Simulation summary

Within HSE06 hybrid DFT, Zn on Al's site near the interface of amorphous Al2O3 on amorphous InGa3Zn2O8 (2.0 Å into the amorphous Al2O3 from interface 2, at a site bonded to 4 O) (remark: one site in one model; shallow levels aren't counted) is found to have a q(E_F = E_VBM), a-InGa3Zn2O8 of 1 e and a defect charge state with the Fermi level at the conduction band edge of amorphous InGa3Zn2O8 of -1 e.